Computed values

orthorhombic CaPtAl(100) surface (Pnma), 3.5 Å thick film by PET-OMat-S (machine-learned potential) => γ_surf 1.04 J m-2
orthorhombic GaAlN₂ (Pca2₁) by DFT-PBEsol => volume 10.9 Å3/atom
orthorhombic Ga₅PAs₃Sb(010) surface (Imm2), 8.1 Å thick film by DFT-PBEsol => γ_surf 0.66 J m-2
ZrPbO4 (I41md), (110) surface, 12.3 Å film by DFT-PBEsol => E_vac − E_CBM 6.50 eV